Ge, (111) face, 13.0 Å film, hydrogen-capped; PET-OMat-S (machine-learned potential); surface formation energy with respect to the bulk and H<sub>2</sub> molecules: 0.219 J m⁻²
wurtzite SiC, (10-10) face, 13.3 Å film, hydrogen-capped; DFT-PBEsol; surface formation energy with respect to the bulk and H<sub>2</sub> molecules: -0.013 J m⁻²
zinc-blende SiGe, (110) face, 9.9 Å film, hydrogen-capped; DFT (r2SCAN) (remark: doubtful: it includes the strain energy of another functional's geometry); surface formation energy with respect to the bulk and H<sub>2</sub> molecules: 0.231 J m⁻²